First-principles data

| Crystal | Space group | System | Functional | Remark | Result |
|---|---|---|---|---|---|
| pair of neutral Li and Na atoms in vacuum | - | lowest potential curve found, separated-atom asymptote set to zero | scalar-relativistic Hartree-Fock | not checked against measurements | interatomic potential at 0.05 Å 6911.4 eV; interatomic potential at 0.07 Å 4446.7 eV; interatomic potential at 0.1 Å 2686.7 eV; interatomic potential at 0.125 Å 1903.9 eV; interatomic potential at 0.15 Å 1404.9 eV; interatomic potential at 0.2 Å 830.6 eV |
| elemental silicon-I | - | cadmium at a substitutional site (Cd_Si) | r2SCAN meta-GGA | the spin is unsure | unpaired electron number in the q = -1 state 1; unpaired electron number in the q = -2 state 0.0; μ_Cd in the PAW sphere at defect charge state q = -1 0.07 Bohr magnetons |
| gas-phase CO⁺ formation via e⁻ + W(CO)4(PH3) → W(CO)3(PH3) + CO⁺ + 2e⁻ | - | - | ωB97M-V//ωB97X-D3(BJ) | not checked against measurements | 0 K thermochemical threshold energy 16.07 eV |
| a-SiO2 (4.1 OH/nm²) | - | C atom (in a molecule with no bond to the surface; bonded to 3 H and Si; one of 3 alike) of intact adsorbed SiMe3(NMe2), surface coverage 0.69 nm⁻² | r2SCAN on r2SCAN+rVV10 geometries | one small patch, and a learned potential made the glass; the surface is metastable, as it has a lower form | ground-state QTAIM charge of C -0.67 e; Bader charge of C with the core hole (hole charge included) -1.39 e; Bader electron gain ΔN of the adsorbate in response to core ionization (overestimates the transferred charge) 0.04; initial-state ΔBE(C 1s) range across like atoms (max − min) 0.07 eV |
| clean W(110) | - | Cl atom (in Cl3Hf; bonded to Hf, and to W of the surface; one of 2 alike) of the adsorbed product of the step HfCl4 → HfCl3* + Cl*, surface coverage 0.88 nm⁻² | r2SCAN+rVV10 | the product may have lower forms | interatomic distance between bonded Cl and Hf atoms 2.43 angstrom; length of the Cl-W bond to the substrate 2.59 angstrom; height z (z = 0 at the top heavy atom of the adsorbate-free surface) 2.7 angstrom |
| a-InGaZnO4 (cooling rate 270 K/ps) | - | Zn atom (bonded to 4 O; 2.86 Å from the defect) at interstitial H (charge -1; as a hydroxyl; nearest metals Zn at 2.4 Å, Zn at 2.5 Å, Ga at 2.5 Å, Zn at 2.9 Å and Zn at 3.1 Å) | HSE06 on r2SCAN geometries | such values missed their lab check; a learned potential made the glass; metals trap two of the electrons, and in HSE06 such forms are almost never as stable as charge +1 | ⁶⁷Zn quadrupole coupling constant (C_Q) -24.8 MHz |
| Zr2Zn | I4/mmm, #139 | - | RPBE + Boltzmann transport with electron-phonon scattering | the same calculation in r2SCAN missed its lab check on Hall coefficients for a constant mean free path; the lattice has imaginary phonons at 295 K in one or more functionals | low-field Hall coefficient R0 for H ∥ a at T = 295 K -1.56 ×10⁻¹⁰ m³/C; RH (ordinary, B → 0, B ∥ c, T = 295 K, negative if electron-like) -2.08 ×10⁻¹⁰ m³/C; orientation-averaged normal Hall coefficient at 295 K (low field, negative for n-type conduction) -1.73 ×10⁻¹⁰ m³/C; phonon-limited μH at 295 K (from directional averages) 3.1 cm²/Vs |
| Al at the (10-11)[1-210] symmetric tilt boundary in hexagonal close-packed Ru | - | GB solute coverage = 1.52 atoms nm⁻² | RPBE | the same calculation in r2SCAN missed its lab check | lowest segregation energy E_seg,min with respect to the most stable solute site in bulk Ru (negative if bound) -0.46 eV |
| 2H-MoSe2 (P63/mmc) with Cl on 2.08% of the Se sites (6.7×10²⁰ cm⁻³) | - | bulk layered crystal, periodic array of neutral dopants, at the undoped r2SCAN+rVV10 lattice, no spin-orbit coupling | r2SCAN on r2SCAN+rVV10 geometries | not checked against measurements | energy of the lowest split conduction-band-edge level in the doped crystal relative to the undoped edge -0.102 eV; CB-edge spectral weight in the lowest split level 46 %; doping-induced shift of the second-lowest level of the split conduction band edge 0.002 eV; spectral weight of the second-lowest level of the split conduction band edge 51 % |
| pair of neutral Ge and Rh atoms in vacuum | - | energies in the center-of-mass system, collision at zero impact parameter, lowest state found | scalar-relativistic PBE0 | not checked against measurements | r_min(E = 1000 eV) 0.623 angstrom; r_min(E = 3000 eV) 0.4512 angstrom |
| Fe on the Al site at the 180° domain boundary on the (10-10) plane in wurtzite AlN | - | IDB*-type inversion domain wall (zigzag), defect in the 0 charge state, areal defect density 1/93 Å⁻², flat-wall migration | r2SCAN+rVV10 | not checked against measurements | activation energy for the domain wall to step through the defect (easier direction) 3.025 eV; energy barrier for the domain wall to step through the defect in the harder direction 3.108 eV; largest overall uphill energy for the domain wall to get past the defect, easier of the two directions 3.168 eV; overall activation energy for the domain wall to cross the defect, harder direction 3.185 eV; domain-wall motion barrier without the defect, for the same wall area 3.109 eV |
| gas-phase ion-pair formation e⁻ + SiMe2(OiPr) → SiMe(OiPr)⁺ + CH3⁻ + e⁻ | - | - | r2SCAN-D4//ωB97X-D3(BJ) | not checked against measurements | 0 K thermochemical threshold energy 9.86 eV |
| uncharged aqueous species [Ni(C8H4O4)(H2O)5] | - | octahedral, triplet, ligand bound by 1 carboxyl O; ligand, in any protonation state: phthalate | B3LYP-D4/C-PCM with no outer waters | - | O-H bond distance (most positive H) 0.971 angstrom; zero-point vibrational energy 609.2 kJ mol⁻¹; CN(Ni) 6 |
| gas-phase reaction NbOCl3 → NbOCl2 + Cl | - | - | a collision-limit estimate on ωB97M(2)//PBE0-D3(BJ) | not checked against measurements | log10 of an upper bound on the high-pressure rate constant in s⁻¹ at 200 °C -30.2; log10 of an upper bound on the high-pressure rate constant in s⁻¹ at 300 °C -21.9; log10 of an upper bound on the high-pressure rate constant in s⁻¹ at 400 °C -16.1 |
| wurtzite zinc(II) oxide | P63mc, #186 | interstitial gold (Au_i) | DD-RSH-CAM | - | shortest Au–O separation, defect charge +3 1.98 angstrom; shortest Au–O separation, defect charge +2 1.95 angstrom; shortest Au–O separation, defect charge +1 1.97 angstrom |
| the gas-phase dissociative electron attachment e⁻ + GeH(OH)2 → GeH(OH) + OH⁻ | - | - | B2GP-PLYP-D3(BJ)//ωB97X-D3(BJ) | not checked against measurements | 0 K thermochemical threshold energy 1.03 eV |
| Li2IrIn | F-43m, #216 | r2SCAN-optimized geometry | HSE06 + Boltzmann transport with a constant mean free path | the same calculation in r2SCAN missed its lab check; the mean Hall coefficient's sign depends on the scattering that is assumed | ordinary Hall coefficient R0 in the weak-field limit at 295 K (negative for electron-like carriers) -0.494 ×10⁻¹⁰ m³/C |
| cubic boron monoarsenide | F-43m, #216 | boron-site tungsten (W_B), defect charge -1, off-center W resembling an interstitial next to a vacancy, scattering by free carriers excluded, 1e20 defects per cm³ | HSE06 (partly with r2SCAN force constants) + T-matrix and Boltzmann transport | the same calculation in r2SCAN missed its lab check on dopants that give free carriers; rough, as its electronic state depends on the k-points; rough, as it relaxed to another structure than r2SCAN's; that move may be an artifact of one k-point | lattice thermal conductivity at 300 K with a boundary scattering length of 20 nm 12.3 W/(m·K); lattice thermal conductivity at 300 K with a boundary scattering length of 100 nm 21.1 W/(m·K); lattice thermal conductivity at 300 K with a boundary scattering length of 1000 nm 31.7 W/(m·K) |
| AlN(10-10), with one NH2 on each top Al and one H on each top N | - | band of the scissor of NH2 bonded to Al (6 modes per cell) at the reacting site before the step N-H* + HfCl4 → N-HfCl3* + HCl, 0.9 nm² cell | rev-vdW-DF2 | - | intensity-weighted mean harmonic frequency 1518 cm⁻¹ |
| gas-phase conversion of Ga(CH3)3 to Ga(CH3)2Cl via protonolysis by HCl with release of CH4 | - | - | transition-state theory with Eckart tunneling on ωB97M-V//ωB97X-D3(BJ) | this method missed its lab check on rates | high-pressure-limit log₁₀(reaction efficiency per collision) at 100 °C -6.5; high-pressure-limit log₁₀(reaction efficiency per collision) at 200 °C -5.9; high-pressure-limit log₁₀(reaction efficiency per collision) at 300 °C -5.5; high-pressure-limit log₁₀(reaction efficiency per collision) at 400 °C -5.2 |
| amorphous Si28B6P4O75 (BPSG, 3 B : 2 P : 14 Si) | - | reaction B-O + H2 → B-H + H-O of one molecule with one B-O bond, one typical site, d(B–O) = 1.35 Å, ∠B–O–Si = 149°, attacked B coordination 3 O, leaving O coordination 1 B + 1 Si | r2SCAN+rVV10 | not checked against measurements; the glass is a bond-switching model | energy of the pre-reaction complex relative to the gas-phase molecule and the bare glass -0.11 eV |
| substitutional Cl at a site 3.6 Å below the Cu(100) surface | - | - | rev-vdW-DF2 | this method missed its lab check on pure metals | substitution energy of Cl for Cu (Cl referenced to gas-phase HCl minus ½ H2, Cu to solid Cu) 2.20 eV; solute segregation energy (zero at the corresponding site 5.4 Å deep, negative where this site is more stable) 0.11 eV |
| 3C-carborundum | - | carbon–silicon divacancy (v_C–v_Si), 3C polytype, charge -1, spin 1/2, about Cs symmetry, nucleus: C with 3 Si at 1.79 to 1.80 Å, 3.3 Å from the atom with the most spin, mean of 2 alike | HSE06 hybrid DFT | - | principal ¹³C hyperfine coupling constant of smallest magnitude 22.3 MHz; ¹³C hyperfine principal value A2 (intermediate in magnitude) 22.6 MHz; ¹³C hyperfine tensor eigenvalue with the largest absolute value 43.1 MHz; core polarisation term of the ¹³C isotropic HFCC -7.36 MHz |
| atomic O adlayer on the Si-terminated ZrSi2(021) surface (c < a < b) | - | surface cell area 0.92 nm² | optB88-vdW//rev-vdW-DF2 | not checked against measurements | average formation energy per adsorbate with respect to O2 gas, 1.1 adsorbates/nm² -4.03 eV; average formation energy per adsorbate with respect to O2 gas, 4.4 adsorbates/nm² -3.91 eV |
| amorphous In-Ga-Zn-O (In:Ga:Zn = 1:4:1) | - | In atom (bonded to 6 O; 2.25 Å from the defect) at an O vacancy holding one H (charge +1; as H on metal; the missing O was bonded to 1 In and 2 Ga; nearest metals Ga at 1.7 Å, Ga at 1.9 Å, In at 2.2 Å, Ga at 3.4 Å and In at 3.4 Å) | r2SCAN meta-GGA | such values missed their lab check, which had only other elements; a learned potential made the glass; the sign means little, as η is near 1 | ¹¹⁵In quadrupolar coupling constant C_Q 171 MHz; electric-field-gradient (EFG) asymmetry η 0.99 |
| a single Al adatom on Al(100) | - | - | transition-state theory on r2SCAN+rVV10 | this method missed its lab check on barriers; the prefactor is assumed, and may be tenfold off | Γex per path for adatom exchange with a surface atom at 25 °C 7e+08 s⁻¹; Γex per path for adatom exchange with a surface atom at 100 °C 4.6e+09 s⁻¹; Γex per path for adatom exchange with a surface atom at 250 °C 4e+10 s⁻¹; Γex per path for adatom exchange with a surface atom at 400 °C 1.3e+11 s⁻¹ |
| gallium(III) arsenide | F-43m, #216 | As PKA, 14.3 eV PKA bonded to 4 Ga, 144-atom supercell, 0 K, recoil along [0.75 0.4 1], 54° from the direction to a bonded neighbor, impact parameter 1.3 Å relative to the As atom 3.8 Å ahead, single trajectory | r2SCAN molecular dynamics | - | PE at 60.43 fs, referenced to the perfect lattice 9.72 eV; PE at 93.27 fs, referenced to the perfect lattice 9.76 eV; PE at 139.82 fs, referenced to the perfect lattice 11.60 eV; PE at 199.82 fs, referenced to the perfect lattice 11.39 eV; PE at 304.82 fs, referenced to the perfect lattice 10.98 eV; PE at 454.82 fs, referenced to the perfect lattice 10.71 eV |
| polar orthorhombic (Pca21) ZrO2 with Sr on 3.12% of the cation sites and Mo on 3.12% of the cation sites | - | stress-free, one quasi-random Zr30SrMoO64 cell, single domain, axis 1 the long one and 3 along the polarization as counted from fluorite | DFT (PBEsol) | not checked against measurements | piezoelectric modulus d33 -2.8 pm/V; piezoelectric modulus d31 -5.5 pm/V; piezoelectric modulus d32 -2.9 pm/V; piezoelectric modulus d15 -4.1 pm/V; piezoelectric modulus d24 11.2 pm/V; substrate-clamped piezoelectric response d33,f along c -5.36 pm/V |
| AlH(N(CH3)2)2 on a CoAl(110) surface with Al and Co atoms in its terminating layer | - | - | rev-vdW-DF2 | this method missed its lab check on binding energies; some starts fell apart, so it may be short-lived | Gibbs adsorption energy within the harmonic approximation at 200 °C and 10 Pa -1.78 eV; Gibbs adsorption energy within the harmonic approximation at 300 °C and 10 Pa -1.48 eV; Gibbs adsorption energy within the harmonic approximation at 400 °C and 10 Pa -1.18 eV |
| reaction N2H4* → 2 NH2* on Ir(111) precovered with 1.9 (MeCp) per nm² | - | surface cell area 1.61 nm² | RPBE//rev-vdW-DF2 | - | activation energy (Ea) relative to the adsorbed reactant state 0.48 eV; reverse activation barrier from the separately adsorbed products 1.30 eV |
| titanium trialuminide | I4/mmm, #139 | missing aluminum atom (v_Al), Al 4d site, D0_22 structure | r2SCAN + dilute-defect thermodynamics | not checked against measurements | E_f,eff (low T, stoichiometric composition) 2.65 eV |
| Mo(110)/w-Al0.67Sc0.33N(0001)/Mo(110) capacitor in short circuit | - | 8 cation planes thick, ordered alloy with zigzag chains of the rarer cation, bcc Mo strained to fit the film, abrupt single-domain model, with 1 N added for each outermost cation at its top interface, polarized toward the top interface | r2SCAN+rVV10 | not checked against measurements | out-of-plane polarization Pz of the film's central structure, evaluated at zero field with the nonpolar layered hexagonal phase as the reference 111.8 μC/cm2; electric displacement D at the film center 114.5 μC/cm2; out-of-plane strain εzz in the middle of the film (vs. bulk at the same in-plane lattice constants) 0.7 %; mean cation–anion relative polar displacement along the plane normal in the bulk 0.50 angstrom |